Computed values

At the HSE06 on r2SCAN geometries level, an O atom (bonded to 3 In; 2.96 Å from the defect) at an O vacancy holding two H (charge +2; as one H on metal and a hydroxyl; the missing O was bonded to 1 In and 2 Ga; nearest metals Ga at 1.9 Å, Ga at 2.2 Å, In at 2.8 Å, In at 3.4 Å and In at 3.5 Å) in amorphous InGaZnO_x (In/Ga/Zn molar ratio 3/1/1) (remark: such values missed their lab check; a learned potential made the glass) shows a ¹⁷O quadrupolar coupling constant C_Q of 5.51 MHz.
At the r2SCAN with a full core hole level, an O atom (neighbours Ga at 1.86 Å (which has 4 O), Ga at 1.87 Å (4 O), In at 2.17 Å (6 O)) in amorphous In-Ga oxide (In:Ga = 1:5) (defect-free, quenched sample 8, 1 eV broadening, energy scale calibrated to ZnO's measured peak) (remark: such values missed their lab check; a learned potential made the glass) shows an O K-edge onset energy (σ = 0.25 Mb) of 532.47 eV, an intensity-weighted mean energy of the O K-edge absorption (528–548 eV) of 538.64 eV, an O K-edge XAS peak position (1st of 3 peaks) of 534.2 eV, an O K-edge photoabsorption peak location (no. 2 of 3) of 538.0 eV and an energy of the 3rd of 3 absorption maxima at the oxygen K edge of 544.7 eV.
According to LC-ωPBE-D3(BJ)/SMD//B3LYP-D4 with no outer waters, the aqueous conversion of [Sc(C5H7O2)(OH)(H2O)3]⁺ (octahedral, singlet, ligand bound by 2 carbonyl O) to [Sc(C5H7O2)(OH)(H2O)4]⁺ (pentagonal bipyramidal, singlet, ligand bound by 2 carbonyl O) (balanced by liquid water; ligand, in any protonation state: acetylacetonate) (remark: not checked against measurements) has a standard-state Gibbs free energy change (25 °C) of 20.1 kJ/mol.
According to r2SCAN on r2SCAN+rVV10 geometries, intact adsorbed hexafluoroacetylacetone (enol) on amorphous Al2O3 with 7.2 F per nm² (coverage 0.90 per nm²) (remark: one small patch, and a learned potential made the glass; the surface is metastable, as it has a lower form) has a change in the vacuum energy level from the adsorbate-free to the adsorbate-covered surface of -0.70 eV.
According to r2SCAN+rVV10, Hf0.5Zr0.5O2:La,Ta (6.25 and 6.25 cat%, respectively) in the monoclinic P21/c phase (clamped to the polar phase's (001) plane at +2% biaxial strain, in its own lowest orientation, one quasi-random Hf14Zr14La2Ta2O64 cell) has a mean qB(La) of 2.15 e, a mean qB(Hf) of 2.72 e, a mean qB(Zr) of 2.68 e, a mean qB(Ta) of 3.03 e and a mean qB(O) of -1.34 e.
At the PBEsol on HSE06 geometries level, the silicon self-interstitial (Si_{i}) in 3C-silicon carbide (3C polytype, charge +2, spin 1, about C3v symmetry, nucleus: C with 4 Si at 1.87 to 1.91 Å, 4.73 Å from the atom with the most spin, mean of 3 alike) (remark: the ground state is unsure; the cell is far too small for this state) shows a ¹³C isotropic hyperfine parameter a_iso of 9.93 MHz, a b(¹³C) (where A∥ = a + 2b) of 0.02 MHz and a Voronoi spin population of the atom of 0.006 electrons.
At the DD-PBE0 on HSE06 geometries level, a palladium atom occupying a zirconium lattice site (Pd_{Zr}) in monoclinic zirconia (charge -1, spin 1/2, about C1 symmetry, nucleus: Zr with 7 O at 2.00 to 2.32 Å, 3.94 Å from the atom with the most spin) (remark: hardly checked against measurements for such a metal; the isotropic part lacks core polarization) shows a b(⁹¹Zr) (axial hf coupling, A∥ = a + 2b) of -1.37 MHz.
At the PBE0-D3(BJ)/SMD//B3LYP-D4 level, H2O2/F⁻ oxidation of the Ge-Ge bond in Ge(OH)3-GeH3, a cluster model of germanium, in water (3 further explicit waters, etchant at 1 mol/L, its parts already together, multistep oxidation) (remark: this method missed its lab check; the change with temperature is unreliable; ωB97M-V's barriers for Ge and SiGe are far above those from measured etch rates) shows a log10 of the per-bond transition state theory rate in s⁻¹ at 80 °C with 1 M preformed etchant complex of -3.4.
According to ωB97M-V/SMD//B3LYP-D4, Hf(OH)3–OHf(OH)3 + H2O (aqueous Hf–O cleavage, HfO2 cluster model) (6 further explicit waters, in pure water, hydrolysis) (remark: this method missed its lab check; the metal has fewer neighbors than in many solids, so may react far more easily than its film; the metal may hold too few waters; ωB97M-V's barriers on metals are below measured ones; forms with a further bridge, which can be much lower, were left out) has a Δ‡G at 25 °C (greatest increase from the reactants or any preceding local minimum) of 49.6 kJ/mol and a log10 k (Eyring, per bond, k in s⁻¹, 25 °C, pure water) of 4.1.
At the ωB97M-V/SMD//B3LYP-D4 level, the intermediate in the aqueous cleavage of the Si-N bond of Si(OH)-NH at a corner of the cage Si4(NH)6, whose other corners bear H (a cluster model of silicon nitride) by F⁻ (3 further explicit waters, etchant at 1 mol/L, associative path; at this point: adduct) shows a Wiberg bond index (WBI) for the Si-N bond to the departing group of 0.57, an intrinsic atomic orbital (IAO) charge on the Si center of 1.76 e, an IAO partial charge of the leaving nitrogen atom of -1.16 e and a Wiberg bond index of the newly formed Si–F bond of 0.40.
According to r2SCAN, an O atom (bonded to 3 In and 1 Ga; 3.96 Å from the defect) at interstitial H (charge +1; as a hydroxyl; nearest metals Zn at 2.3 Å, Ga at 2.4 Å, In at 2.6 Å, Ga at 3.0 Å and In at 3.0 Å) in amorphous In-Ga-Zn oxide (In:Ga:Zn = 3:2:1) (remark: not checked against measurements; a learned potential made the glass; without the cell's charged background, about 0.2 eV higher per unit of positive charge; with the core hole its sign may differ) has an initial-state O 1s core-level binding energy shift relative to the O average in the defect-free film of 0.02 eV and an initial-state O 1s core-level shift (CLS) from the same atom's binding energy in the pristine structure of -0.06 eV.
At the binary-encounter-Bethe (BEB) theory on G0W0 levels//ωB97X-D3(BJ) level, gaseous Si(OMe)3(acac) (name: (acetylacetonato)trimethoxysilane) (remark: not checked against measurements) shows a 70 eV total electron ionisation (EI) cross-section of 33.0 Å², a 100 eV total electron ionisation (EI) cross-section of 32.8 Å², a 200 eV total electron ionisation (EI) cross-section of 26.8 Å², a 500 eV total electron ionisation (EI) cross-section of 16.1 Å² and a 1000 eV total electron ionisation (EI) cross-section of 9.82 Å².